Relaxed structures from a DFT study of RuCp2 adsorbed on bare α-quartz SiO2(0001), closed by siloxane bridges

They can include metastable forms and reference structures, such as a clean host or a free molecule. Learned potentials proposed many of the starting structures, and made any amorphous part.

A slab (C10H24O77RuSi35), relaxed in r2SCAN+rVV10 with the first 56 atoms held:
147
Lattice="12.8783 0 0 -6.4392 11.153 0 0 0 29" pbc="T T F"
O 4.898 0.035 5
H 0.004 0.703 5.009
O 0.299 1.628 5
H 8.283 2.296 5.009
O 8.578 3.221 5
H 3.683 3.89 5.009
O 3.978 4.815 5
H -0.916 5.483 5.009
O -0.621 6.408 5
H 7.363 7.076 5.009
O 7.658 8.001 5
H 2.764 8.669 5.009
O 3.058 9.595 5
H -1.836 10.263 5.009
H 6.634 0.006 5.192
H 2.035 1.599 5.192
H 10.314 3.192 5.192
H 5.714 4.786 5.192
H 1.115 6.379 5.192
H -3.485 7.972 5.192
H 4.794 9.565 5.192
O 7.541 0.274 5.441
O 2.942 1.867 5.441
O -1.658 3.46 5.441
O 6.621 5.053 5.441
O 2.022 6.647 5.441
O -2.578 8.24 5.441
O 5.701 9.833 5.441
Si 4.106 0.968 6.098
Si -0.493 2.562 6.098
Si 7.786 4.155 6.098
Si 3.187 5.748 6.098
Si -1.413 7.341 6.098
Si 6.866 8.935 6.098
Si 2.267 10.528 6.098
O 9.677 0.513 6.697
O 5.077 2.107 6.697
O 0.478 3.7 6.697
O 8.757 5.293 6.697
O 4.157 6.887 6.697
O -0.442 8.48 6.697
O -5.042 10.073 6.697
O -0.869 1.538 7.291
O 7.41 3.131 7.291
O 2.81 4.724 7.291
O -1.789 6.317 7.291
O 6.49 7.911 7.291
O 1.891 9.504 7.291
O -2.709 11.097 7.291
Si 10.744 0.739 7.89
Si 6.144 2.333 7.89
Si 1.545 3.926 7.89
Si -3.054 5.519 7.89
Si 5.224 7.113 7.89
Si 0.625 8.706 7.89
Si -3.974 10.299 7.89
O 4.7 10.435 8.447
O 6.541 0.88 8.456
O 1.946 2.474 8.457
O 10.221 4.066 8.458
O 5.624 5.66 8.458
O 1.024 7.254 8.459
O -3.571 8.846 8.454
O 10.158 1.573 9.137
O 5.553 3.168 9.134
O 0.954 4.761 9.134
O -3.642 6.354 9.134
O 4.635 7.945 9.135
O 0.035 9.541 9.134
O -4.562 11.134 9.135
Si 1.864 1.482 9.719
Si 10.141 3.074 9.721
Si 5.541 4.668 9.72
Si 0.94 6.261 9.72
Si -3.656 7.855 9.716
Si 4.618 9.448 9.711
Si 0.02 11.041 9.719
O 7.702 0.25 10.688
O 0.552 1.588 10.668
O 3.107 1.838 10.69
O 8.831 3.177 10.673
O -1.493 3.432 10.69
O 4.228 4.774 10.67
O 6.784 5.02 10.692
O -0.372 6.368 10.67
O 2.183 6.614 10.692
O 7.906 7.96 10.659
O -2.417 8.212 10.691
O 3.301 9.546 10.656
O 5.861 9.816 10.676
O -1.291 11.143 10.67
Si 7.828 0.32 12.303
Si 0.51 1.433 12.292
Si 3.233 1.913 12.305
Si 8.787 3.024 12.299
Si -1.368 3.508 12.305
Si 4.187 4.622 12.296
Si 6.912 5.097 12.307
Si -0.416 6.217 12.295
Si 2.31 6.692 12.307
Si 7.859 7.806 12.283
Si -2.296 8.287 12.307
Si 3.261 9.398 12.281
Si 5.983 9.884 12.292
Si -1.335 10.992 12.296
O 8.863 1.471 12.71
O 4.263 3.07 12.71
O -0.338 4.665 12.71
O 7.941 6.257 12.704
O 3.343 7.849 12.708
O -1.264 9.442 12.714
O -5.858 11.033 12.705
O 6.503 8.459 12.826
O 1.91 10.048 12.841
O 3.758 0.497 12.857
O 6.375 0.597 12.936
O -0.837 2.091 12.853
O 1.778 2.191 12.936
O 7.44 3.681 12.858
O 10.058 3.781 12.939
O 2.841 5.277 12.86
O 5.457 5.38 12.937
O -1.765 6.87 12.856
O 0.856 6.974 12.936
O -3.754 8.569 12.93
O 4.527 10.169 12.911
H 10.99 0.938 14.783
H 5.307 7.821 15.072
H -5.546 9.622 15.123
H 2.583 10.32 15.301
C 10.652 0.637 15.761
C 5.743 8.266 15.953
C 6.809 9.219 15.977
C 3.17 10.852 16.034
Ru 5.033 10.108 16.888
C 11.155 1.109 17.012
H -0.931 1.83 17.144
C 5.365 7.997 17.304
C 7.086 9.538 17.341
C 3.03 10.744 17.451
H 4.591 7.316 17.621
H -5.036 10.224 17.689
H 2.323 10.118 17.972
C 10.425 0.463 18.056
C 6.196 8.781 18.162
H 10.568 0.61 19.115
H 6.158 8.797 19.24

A slab (C10H24O77RuSi35), relaxed in r2SCAN+rVV10 with the first 56 atoms held:
147
Lattice="12.8783 0 0 -6.4392 11.153 0 0 0 29" pbc="T T F"
O 4.898 0.035 5
H 0.004 0.703 5.009
O 0.299 1.628 5
H 8.283 2.296 5.009
O 8.578 3.221 5
H 3.683 3.89 5.009
O 3.978 4.815 5
H -0.916 5.483 5.009
O -0.621 6.408 5
H 7.363 7.076 5.009
O 7.658 8.001 5
H 2.764 8.669 5.009
O 3.058 9.595 5
H -1.836 10.263 5.009
H 6.634 0.006 5.192
H 2.035 1.599 5.192
H 10.314 3.192 5.192
H 5.714 4.786 5.192
H 1.115 6.379 5.192
H -3.485 7.972 5.192
H 4.794 9.565 5.192
O 7.541 0.274 5.441
O 2.942 1.867 5.441
O -1.658 3.46 5.441
O 6.621 5.053 5.441
O 2.022 6.647 5.441
O -2.578 8.24 5.441
O 5.701 9.833 5.441
Si 4.106 0.968 6.098
Si -0.493 2.562 6.098
Si 7.786 4.155 6.098
Si 3.187 5.748 6.098
Si -1.413 7.341 6.098
Si 6.866 8.935 6.098
Si 2.267 10.528 6.098
O 9.677 0.513 6.697
O 5.077 2.107 6.697
O 0.478 3.7 6.697
O 8.757 5.293 6.697
O 4.157 6.887 6.697
O -0.442 8.48 6.697
O -5.042 10.073 6.697
O -0.869 1.538 7.291
O 7.41 3.131 7.291
O 2.81 4.724 7.291
O -1.789 6.317 7.291
O 6.49 7.911 7.291
O 1.891 9.504 7.291
O -2.709 11.097 7.291
Si 10.744 0.739 7.89
Si 6.144 2.333 7.89
Si 1.545 3.926 7.89
Si -3.054 5.519 7.89
Si 5.224 7.113 7.89
Si 0.625 8.706 7.89
Si -3.974 10.299 7.89
O 6.543 0.881 8.46
O 1.944 2.475 8.461
O 10.228 4.068 8.457
O 5.621 5.659 8.452
O 1.023 7.254 8.459
O -3.574 8.848 8.46
O 4.704 10.441 8.463
O 10.153 1.575 9.133
O 5.556 3.168 9.134
O 0.953 4.762 9.133
O -3.644 6.355 9.134
O 4.635 7.948 9.135
O 0.032 9.542 9.132
O -4.568 11.135 9.132
Si 1.858 1.48 9.721
Si 10.142 3.075 9.717
Si 5.54 4.67 9.716
Si 0.939 6.261 9.72
Si -3.656 7.854 9.721
Si 4.621 9.447 9.724
Si 0.02 11.04 9.721
O 7.702 0.238 10.693
O 0.547 1.585 10.671
O 3.102 1.832 10.692
O 8.826 3.181 10.661
O -1.497 3.429 10.693
O 4.224 4.769 10.662
O 6.782 5.035 10.683
O -0.372 6.363 10.671
O 2.183 6.619 10.69
O 7.91 7.958 10.671
O -2.414 8.209 10.693
O 3.31 9.55 10.675
O 5.865 9.8 10.695
O -1.293 11.145 10.672
Si 7.83 0.316 12.308
Si 0.503 1.434 12.297
Si 3.229 1.91 12.307
Si 8.78 3.025 12.285
Si -1.375 3.504 12.309
Si 4.183 4.619 12.287
Si 6.906 5.103 12.3
Si -0.416 6.211 12.297
Si 2.308 6.692 12.304
Si 7.868 7.806 12.296
Si -2.287 8.285 12.308
Si 3.266 9.397 12.301
Si 5.99 9.877 12.311
Si -1.333 10.993 12.297
O 8.861 1.475 12.703
O 4.263 3.068 12.705
O -0.344 4.66 12.715
O 7.941 6.254 12.713
O 3.342 7.844 12.713
O -1.257 9.442 12.712
O -5.858 11.035 12.713
O 7.428 3.679 12.833
O 2.834 5.271 12.849
O 3.761 0.497 12.862
O 6.376 0.6 12.936
O -0.844 2.088 12.858
O 1.775 2.192 12.937
O 10.046 3.785 12.933
O 5.45 5.387 12.921
O -1.762 6.868 12.858
O 0.855 6.969 12.937
O 6.522 8.461 12.86
O -3.742 8.564 12.938
O 1.919 10.053 12.86
O 4.537 10.154 12.942
H 5.921 2.76 14.728
H 3.814 5.815 15.16
H 6.193 7.08 15.231
H 8.245 3.988 15.368
C 6.297 2.931 15.724
C 4.387 6.039 16.045
C 7.528 3.575 16.061
C 5.649 6.707 16.084
C 5.661 2.536 16.941
Ru 5.875 4.706 16.928
H 4.716 2.022 17.023
C 4.007 5.731 17.387
C 7.652 3.576 17.484
C 6.049 6.813 17.452
H 3.102 5.229 17.69
H 6.956 7.272 17.814
C 6.497 2.934 18.028
H 8.474 3.987 18.049
C 5.034 6.21 18.257
H 6.295 2.775 19.076
H 5.041 6.132 19.333
